First-principles data

h-BN (P63/mmc), vacancy of N next to interstitial H, at the measured lattice, charge -1, spin 1/2, about Cs symmetry, nucleus: B with 3 N at 1.42 to 1.43 Å, 2.39 Å from the atom with the most spin | PBEsol on HSE06 geometries | isotropic ¹¹B hyperfine coupling constant 3.88 MHz | b(¹¹B) (A∥ = a + 2b) 3.59 MHz | e²qQ/h for ¹¹B 3.35 MHz | site spin magnetisation (Voronoi-cell integration) 0.050 electrons